DFT results

compound	symmetry	case	method	remark	result
LaIr3Ni2	P6/mmm	-	DFT (r2SCAN)	-	DOS within ~0.4 eV of EF 0.855 states/eV per atom
InGaAl3P5	Imm2	-	MACE-MPA-0+D3(BJ) (machine-learned potential)	-	G_VRH 40.18 GPa; modulus of elasticity (Hill average) 105.2 GPa; Poisson's ratio from the Hill-averaged bulk and shear moduli 0.309; Vickers hardness (empirical model) 6.068 GPa; polycrystalline longitudinal sound velocity 6.659 km s⁻¹; aggregate shear-wave velocity VS 3.498 km s⁻¹
LaY3Te4	Cmmm	neutral vacancy on the Y sublattice (site 1 of 2), simulation box of 48 atoms	DFT (PBEsol)	-	DOS within ~0.4 eV of EF 0.587 states/eV per atom
Y4Ru3Ni	I4/mmm	(100) surface, 7.1 Å film	hybrid DFT (HSE06)	doubtful	DOS within ~0.2 eV of EF 0.731 states/eV per atom